Calculated properties

| compound | space group | method | remark | result |
|---|---|---|---|---|
| tetragonal ordered CdS₀.₇₅Te₀.₂₅ | P4̄m2 | DFT-r2SCAN | doubtful | lattice thermal conductivity along the c axis at 300 K 3.428 W/(m K) |
| BaSr3Ca4Sn4 | Pm | DFT-PBEsol | - | bulk modulus 31 GPa |
| AgAuSe | P21/m | DFT-PBEsol | - | highest zone-centre vibration of the computed cell 231.4 cm⁻¹ |
| hexagonal ordered GaTe₀.₅Se₀.₅ | P6̄m2 | DFT (LDA) | - | energy of formation -0.39 eV per atom |